RP-phase Sr3Ti2O7 co-doped with 2 La at the Sr site and 2 Sc at the Ti site per 2 f.u., lowest arrangement found, stress-free, space group P-1, the ideal Ruddlesden-Popper cell's axes a ≤ b, single domain at 0 K and fixed strain
functional: r²SCAN+rVV10 with PBEsol's Born charges and ε∞
remark: this method missed its lab check; a very soft mode makes the permittivity uncertain along one axis
directionally averaged static relative permittivity εr: 45.5
εs along a: 56.2
static relative permittivity along the b axis: 51.6
static relative permittivity along the c axis: 28.7